Computed values

We ran PBE on the (001) surface plane of Ba2O4Sn (I4/mmm, No. 139) (13.4-Å-thick slab) and found that its ionization potential is 3.7 eV.
We ran PBE on the (001) surface plane of AlAs3Sc2 (Immm, No. 71) (5.7-Å-thick slab) and found that its DOS near E_F (about ±0.2 eV) is 0.530 states/eV per atom.